Calculated properties

compound  symmetry  method  remark  enthalpy of mixing ΔH_mix from the R-3 end members YSc3O6 and YAl3O6 [meV atom⁻¹]
YSc2AlO6  R3, #146  HSE  doubtful: it includes the strain energy of another functional's geometry  13.28